First-principles data

With optB88-vdW//r²SCAN+rVV10, we obtain for the reaction [C4H9S]* + HfCp2Cl2 → Cl* + [C4H9S]Hf(C5H5)2Cl (HfCp2Cl2 = dichlorobis(cyclopentadienyl)hafnium) at a full inhibitor layer of butanethiol (bound by BuSH → C4H9S* + ½ H2; 6.1 per nm²), less one molecule per cell, on bare Cu(111) (1.48 nm² cell) (remark: not checked against measurements; an inhibitor lifts off the surface, over an unknown barrier; from a constrained structure, not a true saddle) a TS energy relative to separated reactants of 2.44 eV and an activation energy E_a referenced to the adsorbed state of 3.28 eV.
Calculations on the reaction S-H* + Hf(NMe2)4 → S-Hf(NMe2)3* + HNMe2 (first ligand exchange) on zinc-blende ZnS(110), with one H2S for each top Zn, a third of them split into SH and H (periodic surface cell, 1.22 nm²) with r²SCAN+rVV10 (remark: the reference surface relaxed to a lower form) yield a Hf–S distance for the bond formed in the reaction, in the product of 2.73 Å.